Computed values

At the TPSS level, NiPd (No. 187) (in the ferromagnetic phase) shows a net magnetization of 0.55 μ_B/atom.
According to r2SCAN, Co₃F₁₂HfRb₂ (No. 166) has a net magnetization of 0.17 μ_B/atom.
At the PBE level, B2 CoHf (P = 4 GPa) (remark: not the ground state; doubtful) shows a net magnetization of 0.36 μ_B/atom.
At the vdW-DF2 level, Ca2HfRuO6 (C2/m) shows a net magnetization of 0.20 μ_B/atom.